First-principles data

chalcopyrite zinc silicon nitride by DFT-PBEsol -> polarization-averaged long-wavelength refractive index 2.286, double refraction (n$_e$ − n$_o$) -0.031 [lab value: ZnSiN2 (Pna21): refractive index 2.179 (film, at 676.4 nm, in the basal plane, TE min guided mode, assumed to be n_x)]
tetragonal MgAl$_2$Se$_4$ (space group I$\bar{4}$2m) by DFT-PBEsol -> polarization-averaged long-wavelength refractive index 2.399, double refraction (n$_e$ − n$_o$) -0.088
GaVO4 (space group Cmcm) by DFT-PBEsol -> polarization-averaged long-wavelength refractive index 2.108
trigonal KInO$_2$ (space group P$\bar{3}$m1) by DFT-PBEsol -> polarization-averaged long-wavelength refractive index 1.973, double refraction (n$_e$ − n$_o$) -0.149